* NbSi2 (No. 180), Re impurity, Δμi ≤ 0 and vacancy E_f ≥ 0 as the only bounds on the rich limits, no limits from other compounds: PBEsol on r²SCAN geometries (remark: the same calculation in r2SCAN missed its lab check) equilibrium activation energy of diffusion by Nb vacancies, from its most stable site (Nb-rich) 8.80 eV, equilibrium activation energy of diffusion by Nb vacancies, from its most stable site (Si-rich) 6.82 eV